Computed values

| Crystal | System | Functional | Remark | E<sub>onset</sub> (O K-edge, σ = 0.25 Mb) [eV] | Spectral centroid E<sub>c</sub> of the oxygen K-edge absorption in the range 528 to 548 eV [eV] | Oxygen K-edge absorption peak energy (1st of 3 peaks) [eV] | Photon energy of O K-edge absorption peak 2 of 3 [eV] | hν at O K-edge XAS peak 3 of 3 [eV] |
|---|---|---|---|---|---|---|---|---|
| low-density a-InGaZnO<sub>4</sub> (ρ = 4.75 g/cm³) | O atom (neighbours Ga at 1.86 Å (which has 4 O), Zn at 1.99 Å (4 O), In at 2.13 Å (5 O); 1.7 Å from the defect) at an O vacancy (charge +2; the missing O was bonded to 1 In, 1 Ga and 1 Zn; nearest metals Zn at 2.0 Å, In at 2.3 Å, Ga at 2.9 Å, Zn at 3.2 Å and Ga at 3.3 Å), broadening width 1 eV, energies corrected to reproduce the experimental peak in ZnO | r²SCAN with half a core hole | such values missed their lab check; a learned potential made the glass | 531.59 | 538.78 | 534.8 | 540.1 | 546.0 |